First-principles data

bare (100) surface of TiN, ordered monolayer of the carboxylic acid C12H24O3 (R-COOH → RCOO* + ½ H2, R = 11-hydroxyundecyl), molecular coverage 3.74 nm⁻², 1 per periodic cell | optB88-vdW on rev-vdW-DF2 geometries (remark: not checked against measurements) | reaction energy per molecule relative to the uncoated surface and gas-phase molecules (negative = favorable): -3.78 eV
MoO2Cl2 adsorbed on GaN(10-10), with one OH on each top Ga and one H on each top N, coverage 1.01 per nm², intact | r2SCAN+rVV10 | shortest bond from adsorbate Mo to surface O: 2.31 Å | minimum H-bond length, surface N-H···Cl (H···acceptor distance): 2.54 Å | largest Δd(Mo-Cl) on adsorption: 0.185 Å | largest Δd(Mo-O) on adsorption: 0.004 Å
Ni2Al3 (space group P-3m1), interstitial Ar, under 1 bar of Ar, if no compound forms | DFT (r2SCAN) (remark: not checked against measurements) | log10 of the equilibrium concentration of dissolved Ar in atoms per host atom at 100 °C: -98.5 | log10 of the equilibrium concentration of dissolved Ar in atoms per host atom at 400 °C: -57.5 | log10 of the equilibrium concentration of dissolved Ar in atoms per host atom at 800 °C: -38.5
Ge-substituted AlAs (F-43m, As-site dopant fraction 6.25%, dopant concentration 1.4×10²¹ cm⁻³), periodic dopants in charge state q = 0, undoped lattice parameters from r2SCAN, w/o SOC | TASK on r2SCAN geometries (remark: not checked against measurements; the mass is rough, as the band is strongly mixed) | carrier group velocity at the Fermi surface divided by that of the pristine host band, corrected for the array's zone folding: 1.03
amorphous In-Ga-Zn oxide (In:Ga:Zn = 2:1:3), O atom (bonded to 2 In, 1 Ga and 1 Zn; 3.75 Å from the defect) at interstitial H (charge -1; as H on metal; nearest metals Zn at 1.7 Å, In at 1.8 Å, Zn at 2.7 Å, Zn at 2.8 Å and Zn at 3.0 Å) | HSE06 on r2SCAN geometries (remark: such values missed their lab check; a learned potential made the glass; usually not the lowest form at this charge; includes a lasting rearrangement of the glass) | ¹⁷O quadrupolar coupling constant C_Q: 3.36 MHz
reaction Ta((CH3)3CN)(N(CH3)2)2N* + H* → Ta((CH3)3CN)(N(CH3)2)N* + HN(CH3)2* on N-terminated ε-TaN(10-11) | r2SCAN+rVV10//rev-vdW-DF2 (remark: the same calculation in rev-vdW-DF2 missed its lab check) | activation barrier with respect to the separately adsorbed reactants: 1.83 eV
alpha-Al2O3 (space group R-3c), La on Al's site next to Zn on Al's site, charge 0, spin 1/2, about C1 symmetry, nucleus: Al with 6 O at 1.85 to 1.98 Å, 1.85 Å from the atom with the most spin | PBEsol on HSE06 geometries | atomic spin population (Voronoi partitioning): -0.004 electrons
silicon vacancy close to the Si(001)/Si₂N₂O interface, in Si, 3.5 Å from interface 1, site coordinated by 4 Si, E_F at the Si VBM, chemical potential referenced to Si | DFT (r2SCAN) (remark: one site in one model; not checked against measurements) | E_form(q = -2): 5.43 eV | E_form(q = -3): 6.57 eV
aluminum antimonide (space group F4̄3m, cubic), Au_Al at the Al core of the 30° Shockley partial dislocation, Burgers vector 1/6⟨112⟩, line along ⟨110⟩, glide plane (111), core structure: glide set, with its core atoms paired along the line, one defect per 17.5 Å of line | DFT (r2SCAN) (remark: this method missed its lab check in Si) | binding energy to the dislocation (positive = attractive) at a Fermi level 0.14 eV above the VBM: 1.37 eV | binding energy to the dislocation (positive = attractive) at a Fermi level 1 eV above the VBM: 0.34 eV
reaction intermediate of H₂O₂-driven oxidation of the Si-Si bond of Si(SiH₃)(OH)₂-SiH₃, a molecular cluster model of silicon, in water, 4 further explicit waters, etchant at 1 mol/L, multistep oxidation; at this point: adduct | B3LYP-D4/C-PCM | Si(central)–Si(leaving) bond length: 2.370 Å
monoclinic hafnium oxide (space group P2₁/c, monoclinic), Nb-for-Hf substitution next to the H interstitial, charge 0, atom: Nb with 1 H at 1.70 Å and 7 O at 1.96 to 2.29 Å, part of the defect | PBEsol ΔSCF on r2SCAN geometries (remark: such values missed their lab check, which had only other elements) | Nb 3d core-level binding energy shift relative to substitutional Nb on the Hf site in charge state +1: -1.22 eV
an O vacancy with added N near the interface of amorphous SiO2 on amorphous InGaZnO4, 5.6 Å into the amorphous SiO2 from interface 1 | hybrid DFT (HSE06) (remark: one site in one model) | net spin polarization N↑ − N↓ in charge state 0: 1 μB | shortest bond distance from the N atom, to a neighbouring Si, charge state 0: 1.691 Å | IAO charge of the N atom, charge state 0: -0.79 e | largest atomic Hirshfeld spin population, on N, charge state 0: 0.76 μB
amorphous In-Ga-Zn oxide (In:Ga:Zn = 1:4:1), O atom (bonded to 1 In, 1 Ga and 1 Zn; 3.19 Å from the defect) at an O vacancy holding two H (charge +2; as one H on metal and a hydroxyl; the missing O was bonded to 1 In, 1 Ga and 2 Zn; nearest metals Zn at 1.9 Å, Zn at 2.0 Å, Ga at 2.2 Å, In at 2.4 Å and Ga at 3.5 Å) | HSE06 on r2SCAN geometries (remark: such values missed their lab check; a learned potential made the glass; the structure isn't a minimum in HSE06) | ¹⁷O quadrupolar coupling constant C_Q: 6.07 MHz
α-cristobalite SiO2(101) with 4.9 single silanols per nm², band of the bend of OH bonded to Si (the higher in wavenumber of 2 such; one mode per cell) at the reacting site after the step O-H* + SiMe3(NEt2) → O-SiMe2(NEt2)* + CH4, 1.6 nm² cell | rev-vdW-DF2 (remark: such values missed their lab check in r2SCAN+rVV10; the product may have lower forms) | harmonic vibrational frequency: 1256 1/cm
Al(C₂H₅)₃ on NiAl(110) with mixed Al/Ni termination and an iPr-amd precoverage of 0.6 per nm², 1.64 nm² cell, iPr-amd: N,N'-diisopropylacetamidinate | r2SCAN+rVV10//rev-vdW-DF2 (remark: the same calculation in rev-vdW-DF2 missed its lab check on clean surfaces; the clean surface's cell may differ in width) | change in adsorption energy relative to the clean surface (positive = weaker binding): -0.09 eV
CF₄ on the hydroxylated (111) surface of cubic bixbyite In₂O₃, 3.4 bridging OH nm⁻², molecular adsorption, coverage 0.56 nm⁻² | r2SCAN+rVV10 (remark: not checked against measurements) | adsorption energy, defined as E(adsorbate/surface) − E(surface) − E(free adsorbate): -0.35 eV
a-Al₂O₃/a-InGa₃Zn₂O₈ stack, O atom (bonded to 3 Al at 1.79 to 1.82 Å; 2.6 Å from the defect's centre; 5.3 Å into the amorphous Al2O3 from the other interface) at an O vacancy with added N (charge 0; spin moment 1 μB; 5.2 Å into the amorphous Al2O3 from the interface) in a stack | HSE06 ΔSCF (remark: atoms' shifts narrowly missed their lab check; one small model of the interface; the mean of any spin-split line; includes a wider rearrangement of the stack) | O 1s binding energy shift relative to the average inside the defect-free amorphous Al₂O₃: -0.14 eV
I2 adsorbed on Al-terminated D023-ZrAl3(110) | rev-vdW-DF2 (remark: this method missed its lab check; some starts fell apart, so it may be short-lived) | energy of adsorption (negative = exothermic): -1.55 eV | formation energy ΔE_f with respect to gaseous HI and H₂: -1.53 eV
F/NH-terminated a-Si₃N₄ (4.3 F/nm², 4.3 NH/nm²), etch step (*N)SiF3 + HF(g) + HF(g) → *NH + HF(g) + SiF4(g) (HF breaking the last Si-N back bond, with a second HF as the proton's relay; once the site has reacted with 2 HF), four-coordinate Si site, Si-F = 1.57/1.57/1.58 Å and Si-N = 1.68 Å in the initial state, 1.68 Å bond dissociates, 1.16 nm² periodic cell | r2SCAN+rVV10 (remark: not checked against measurements; a proton is already shared or passed in the adsorbed state; one patch of a glass that a learned potential made; one site of one small amorphous model; the reference surface relaxed to a lower form; the surface is metastable, as it has a lower form) | energy change on co-adsorbing the two unreacted molecules (negative means bound): -1.53 eV
rutile GeO2 (space group P42/mnm), As on Ge's site next to a vacancy of O, charge 0, spin 1/2, about Cs symmetry, nucleus: O with 2 Ge at 1.82 to 1.86 Å and 1 As at 1.99 Å, 4.59 Å from the atom with the most spin | r2SCAN on HSE06 geometries (remark: this charge is never the stable one; in a test radical the isotropic part was over 25% off the all-electron value) | isotropic ¹⁷O HFCC: -39.2 MHz | electron–nuclear dipolar coupling constant T for ¹⁷O (A∥ = A_iso + 2T): -7.26 MHz
In₂O₃ (cubic, Ia-3) with a substitutional B content of 9.5×10²⁰/cm³ (3.12% of In lattice sites), neutral dopant in a periodic supercell, site coordinated by 6 O, undoped r2SCAN lattice parameters, site symmetry 1, without SOC | HSE06 on r2SCAN geometries (remark: not checked against measurements) | computed undoped host band gap: 2.587 eV
a 4-atom Pt cluster on monolayer MoSe2, unreacted with the surface | HSE06+D3(BJ)//r2SCAN+rVV10 (remark: the same calculation in r2SCAN+rVV10 missed its lab check) | energy difference between heaped or upright and flat-lying structures (former minus latter): -1.41 eV
H interstitial near SiO₂ on both polar faces of GaN, 1.8 Å into the amorphous SiO2 from interface 1, the Ga face, (0001), of GaN against SiO2, bonded to 1 O at charge +1, bonded to 1 Ga at charge -1 | DFT (r2SCAN) (remark: one site in one model; the same calculation in HSE06 missed its lab check) | +1/-1 trap level above the GaN valence band edge: 1.87 eV
otherwise H-covered Si(110), band of the symmetric Ge-Cl stretch of Cl bonded to Ge (mixed with the Ge-Si stretch of Si bonded to Ge and three Si; motion of the slab's own bonds; one mode per cell) at the reacting site after the step GeCl4(g) → GeCl3* + Cl* (at two bonded surface atoms (bare Si and bare Si)), 1.3 nm² cell | rev-vdW-DF2 (remark: the product may have lower forms; less sure, as it couples to atoms that were held) | harmonic vibrational frequency: 393 1/cm